Computed values

Task: estimate the PBEsol ΔSCF on r²SCAN+rVV10 geometries result for an O atom (in C4H10OSi; bonded to C and Si; accepting an H bond from O) of the adsorbed product of the step O-H* + O-Si(nPr)(OMe)2* → (O)2Si(nPr)(OMe)* + MeOH (earlier: Si(nPr)(OMe)3 binds at O-H and loses OMe as MeOH) on amorphous SiO₂ with a surface OH density of 4.1 nm⁻² (adsorption density 0.69 nm⁻²) (remark: its lab check passed, but had no case like this; one small patch, and a learned potential made the glass; the surface is metastable, as it has a lower form; the product may have lower forms).
Answer: E_B(O 1s) (adsorbate-free surface E_vac = 0, calibrated to one experimental line) 538.53 eV and O 1s core-level shift with respect to the substrate line 0.37 eV

Q: What does RPBE ΔSCF on r²SCAN+rVV10 geometries give for an O atom (bonded to 3 Ir of the surface; accepting an H bond from O) of reacted H2O2 (split into H2O (on Ir) and O (on Ir)) on adsorbate-free Ir(111) (adsorption density 0.98 nm⁻²) (remark: other products may be lower)?
A: The binding energy E_b of the oxygen 1s level with respect to the Fermi energy after calibration to one experimental line is 530.47 eV.

Task: estimate the HSE06 ΔSCF on r²SCAN+rVV10 geometries result for an O atom (bonded to C and Hf; one of 4 alike) of intact adsorbed Hf(OiPr)4 on hydroxyl-terminated α-Al₂O₃(0001) at a bridging OH coverage of 15.3 nm⁻² (adsorption density 0.73 nm⁻²) (remark: its lab check passed, but had no case like this).
Answer: E_B(O 1s) (adsorbate-free surface E_vac = 0, calibrated to one experimental line) 535.57 eV and O 1s core-level shift with respect to the substrate line 1.42 eV

Task: estimate the r²SCAN ΔSCF on HSE06 geometries result for the mean line of the regular O atoms inside the amorphous Hf0.5Zr0.5O2 in a stack of amorphous Hf₀.₅Zr₀.₅O₂ on an amorphous SiO₂ substrate (remark: one small model of the interface).
Answer: E_CL(O 1s) − E_VBM(a-Hf₀.₅Zr₀.₅O₂) on a binding-energy scale calibrated to one measured line 528.10 eV

Task: estimate the r²SCAN ΔSCF result for an O atom (bonded to 3 Hf at 2.02 to 2.07 Å; 4.0 Å into the amorphous HfO2 from the electrode's outer plane) in a stack of amorphous HfO2 between W(110) electrodes with 6.2 more O per nm² (remark: atoms' shifts narrowly missed their lab check; one small model of the interface; the stack has a lower, rebuilt form; the oxide's binding energies are probably too high).
Answer: binding energy of the oxygen 1s core level from the Fermi energy, calibrated using one experimental line 531.29 eV

Task: estimate the r²SCAN ΔSCF on r²SCAN+rVV10 geometries result for a surface O atom (bonded to 3 Mg, and to Mg of the adsorbate; level with the adsorbate-free surface's top heavy atom) beside the adsorbed product of the step O-Mg(C5H5)* + H2O → O-Mg(OH)* + CpH (earlier: MgCp2 binds at O-H and loses Cp as CpH) on MgO with a hydroxylated (111) face carrying bridging OH at an areal density of 13.1 nm⁻² (adsorption density 1.09 nm⁻²) (remark: its lab check passed, but had no case like this; the product may have lower forms).
Answer: E_B(O 1s) (adsorbate-free surface E_vac = 0, calibrated to one experimental line) 531.50 eV, O 1s core-level shift with respect to the substrate line -0.73 eV, ΔBE_initial(O 1s) vs. substrate peak -0.87 eV and O 1s XPS shift due to final-state effects, measured from the substrate's own peak 0.14 eV

Task: estimate the r²SCAN ΔSCF on r²SCAN+rVV10 geometries result for an O atom (bonded to C and Hf, and to Ru of the surface; one of 2 alike) of intact adsorbed Hf(OMe)4 on Ru(0001)-(2×2) with 0.25 ML of O in hcp sites (adsorption density 0.99 nm⁻²) (remark: its lab check passed, but had no case like this).
Answer: binding energy E_b of the oxygen 1s level with respect to the Fermi energy after calibration to one experimental line 530.86 eV

Task: estimate the HSE06 ΔSCF on r²SCAN+rVV10 geometries result for a surface O atom (bonded to H and Hf, and to Hf of the adsorbate; 0.1 Å above the adsorbate-free surface's top heavy atom) beside the adsorbed product of the step O-HfBr3* + H2O → O-HfBr2(OH)* + HBr (earlier: HfBr4 binds at O-H and loses Br as HBr) on (-111)-oriented monoclinic HfO₂ after surface hydroxylation (2.3 × 10¹⁴ terminal and 2.3 × 10¹⁴ bridging OH groups/cm²) (adsorption density 0.76 nm⁻²) (remark: its lab check passed, but had no case like this; the product may have lower forms).
Answer: E_B(O 1s) (adsorbate-free surface E_vac = 0, calibrated to one experimental line) 536.85 eV and O 1s core-level shift with respect to the substrate line 1.66 eV

Task: estimate the HSE06 ΔSCF on r²SCAN+rVV10 geometries result for a surface O atom (bonded to 3 Zn, and to Hf of the adsorbate; 0.1 Å below the adsorbate-free surface's top heavy atom) beside the adsorbed product of the step HfCl3* → HfCl2* + Cl* (earlier: HfCl4 dissociates at its bond to Cl) on bare wurtzite ZnO(10-10) surface (adsorption density 0.75 nm⁻²) (remark: its lab check passed, but had no case like this; the product may have lower forms).
Answer: E_B(O 1s) (adsorbate-free surface E_vac = 0, calibrated to one experimental line) 535.08 eV and O 1s core-level shift with respect to the substrate line -0.29 eV

Q: What does r²SCAN ΔSCF on r²SCAN+rVV10 geometries give for a surface O atom (bonded to 3 Ti, and to Mo of the adsorbate; 1.3 Å below the adsorbate-free surface's top heavy atom) beside the adsorbed product of the step MoO2Cl2 → MoO2Cl* + Cl* on bare rutile TiO2(110) (coverage 0.87 per nm²) (remark: its lab check passed, but had no case like this; the product may have lower forms)?
A: The E_B(O 1s) (adsorbate-free surface E_vac = 0, calibrated to one experimental line) is 536.06 eV, the O 1s core-level shift with respect to the substrate line is 0.01 eV, the ΔBE_initial(O 1s) vs. substrate peak is -0.12 eV and the O 1s XPS shift due to final-state effects, measured from the substrate's own peak is 0.13 eV.

Task: estimate the RPBE ΔSCF on r²SCAN+rVV10 geometries result for an O atom (bonded to H and C) of gaseous phenol (gas phase, single molecule).
Answer: E_B(O 1s) (E_vac = 0, calibrated to one experimental line) 539.25 eV and O 1s BE shift from O with 2 bonded H neighbors in H₂O vapor -0.65 eV

Task: estimate the r²SCAN ΔSCF on r²SCAN+rVV10 geometries result for a surface O atom (bonded to Ga, In and Zn; 2.5 Å below the adsorbate-free surface's top heavy atom) beside reacted ZnMe2 (split into CH3Zn (on O) and CH3 (on In)) on bare amorphous InGaZnO4 (coverage 0.86 per nm²) (remark: its lab check passed, but had no case like this; one small patch, and a learned potential made the glass; other products may be lower).
Answer: E_B(O 1s) (adsorbate-free surface E_vac = 0, calibrated to one experimental line) 536.01 eV, O 1s core-level shift with respect to the substrate line -0.02 eV, ΔBE_initial(O 1s) vs. substrate peak 0.15 eV and O 1s XPS shift due to final-state effects, measured from the substrate's own peak -0.17 eV

Q: What does HSE06 ΔSCF on r²SCAN+rVV10 geometries give for a surface O atom (bonded to 3 Zr, and to Mo of the adsorbate; 0.8 Å below the adsorbate-free surface's top heavy atom) beside intact adsorbed MoO2Cl2 on hydroxylated monoclinic ZrO₂(-111) surface (4.5 bridging OH/nm²) (adsorption density 0.75 nm⁻²) (remark: its lab check passed, but had no case like this; a bond of the surface opens)?
A: The E_B(O 1s) (adsorbate-free surface E_vac = 0, calibrated to one experimental line) is 535.29 eV and the O 1s core-level shift with respect to the substrate line is 0.65 eV.

Task: estimate the HSE06 ΔSCF on r²SCAN+rVV10 geometries result for an O atom (bonded to P) of gaseous phosphoryl chloride (POCl3) (gas phase, single molecule).
Answer: E_B(O 1s) (E_vac = 0, calibrated to one experimental line) 537.88 eV and O 1s BE shift from O with 2 bonded H neighbors in H₂O vapor -2.02 eV

Task: estimate the RPBE ΔSCF on r²SCAN+rVV10 geometries result for an O atom (in CO; bonded to C, and to 3 Ta of the surface) of the adsorbed product of the step Ru(dmbd)(CO)3 → Ru(dmbd)(CO)2* + CO* (dmbd = 2,3-dimethylbutadiene) on adsorbate-free Ta(110) (adsorption density 0.81 nm⁻²) (remark: its lab check passed, but had no case like this; the product may have lower forms).
Answer: binding energy E_b of the oxygen 1s level with respect to the Fermi energy after calibration to one experimental line 532.28 eV

Task: estimate the r²SCAN ΔSCF on r²SCAN+rVV10 geometries result for an O atom (bonded to 3 Mo of the surface; one of 2 alike) of reacted RuO4 (split into ORu (on Mo) and 3 × O (on Mo)) on adsorbate-free Mo(110) (adsorption density 0.89 nm⁻²) (remark: its lab check passed, but had no case like this; other products may be lower).
Answer: binding energy E_b of the oxygen 1s level with respect to the Fermi energy after calibration to one experimental line 530.16 eV

Q: What does RPBE ΔSCF on r²SCAN+rVV10 geometries give for an O atom (in CO; bonded to C) of reacted Cr(CO)6 (split into C5CrO5 (on Cu) and CO (on Cu)) on bare Cu(111) (coverage 1.14 per nm²) (remark: its lab check passed, but had no case like this; other products may be lower)?
A: The binding energy E_b of the oxygen 1s level with respect to the Fermi energy after calibration to one experimental line is 532.61 eV.

Q: What does r²SCAN ΔSCF on HSE06 geometries give for the mean line of the regular O atoms inside the amorphous HfO2 in a stack of HfO₂/Ga-terminated GaAs(001) (remark: one small model of the interface)?
A: The O 1s core-level binding energy with respect to the valence band maximum of GaAs, calibrated against one experimental line is 529.89 eV.

Task: estimate the RPBE ΔSCF on r²SCAN+rVV10 geometries result for an O atom (bonded to C, and to Si of the surface; accepting an H bond from O) of intact adsorbed hexafluoroacetylacetone (enol) on adsorbate-free (111) surface of CoSi₂ with Si/Co/Si as its top three atomic layers (adsorption density 0.91 nm⁻²) (remark: its lab check passed, but had no case like this).
Answer: binding energy E_b of the oxygen 1s level with respect to the Fermi energy after calibration to one experimental line 531.42 eV

Q: What does PBEsol ΔSCF on r²SCAN geometries give for an O atom (bonded to 3 Hf at 2.00 to 2.14 Å; 3.1 Å into the monoclinic HfO2(001) from the electrode's outer plane) in a stack of monoclinic HfO₂(001) sandwiched between TiN(111) electrodes (remark: atoms' shifts narrowly missed their lab check; one small model of the interface; the oxide's binding energies are probably too high)?
A: The binding energy of the oxygen 1s core level from the Fermi energy, calibrated using one experimental line is 531.09 eV.

Q: What does PBEsol ΔSCF on r²SCAN+rVV10 geometries give for an O atom (bonded to C, and to Si of the surface) of intact adsorbed hexafluoroacetylacetone (enol) on bare Si(100), with buckled dimers (p(2×2)) (coverage 0.85 per nm²) (remark: its lab check passed, but had no case like this)?
A: The E_B(O 1s) (adsorbate-free surface E_vac = 0, calibrated to one experimental line) is 537.46 eV.

Task: estimate the PBEsol ΔSCF on HSE06 geometries result for the mean line of the regular O atoms inside the amorphous Si4O5N2 in a stack of Si₄O₅N₂/Si(001) (remark: one small model of the interface).
Answer: O 1s core-level binding energy referenced to the Si VBM, calibrated against one measured line 532.50 eV

Q: What does LAK ΔSCF on r²SCAN geometries give for an O atom (bonded to 2 Zr at 2.14 to 2.37 Å and 2 Hf at 2.14 to 2.15 Å; 3.3 Å from the defect's centre; 3.9 Å into the orthorhombic Hf0.5Zr0.5O2 from the electrode's outer plane that the polarization points away from) at N on O's site (1.4 Å outside the electrode's outer plane that the polarization points away from) in a stack of TiN(111)/o-Hf₀.₅Zr₀.₅O₂/TiN(111) capacitor (remark: atoms' shifts narrowly missed their lab check; one small model of the interface; the stack's own moments are left out; the oxide's binding energies are probably too high)?
A: The binding energy of the oxygen 1s core level from the Fermi energy, calibrated using one experimental line is 531.63 eV.

Q: What does HSE06 ΔSCF on r²SCAN+rVV10 geometries give for an O atom (bonded to C; accepting an H bond from N, accepting an H bond from O) of intact adsorbed hexafluoroacetylacetone (enol) on β-Si₃N₄(0001) slab terminated by 6.0 NH₂ and 6.0 NH per square nanometer of surface (adsorption density 0.67 nm⁻²) (remark: its lab check passed, but had no case like this; at best metastable, as a reacted form is lower)?
A: The E_B(O 1s) (adsorbate-free surface E_vac = 0, calibrated to one experimental line) is 534.40 eV.

Task: estimate the RPBE ΔSCF on r²SCAN+rVV10 geometries result for an O atom (in O3Ru; bonded to Ru) of the adsorbed product of the step RuO4 → RuO3* + O* on adsorbate-free Pt(111) (adsorption density 0.94 nm⁻²) (remark: its lab check passed, but had no case like this; the program warned about the relaxation's electronic state; the product may have lower forms).
Answer: binding energy E_b of the oxygen 1s level with respect to the Fermi energy after calibration to one experimental line 529.39 eV

Q: What does HSE06 ΔSCF on r²SCAN+rVV10 geometries give for an O atom (in C5H13AlO; bonded to C and Al, and to Si of the surface) of reacted AlMe2(OiPr) (inserted into a surface Ge-Si bond) on Si₀.₅Ge₀.₅(100)-(2×1) slab whose dimer atoms each carry one H (adsorption density 0.82 nm⁻²) (remark: its lab check passed, but had no case like this; one random arrangement of the alloy; other products may be lower)?
A: The E_B(O 1s) (adsorbate-free surface E_vac = 0, calibrated to one experimental line) is 537.64 eV.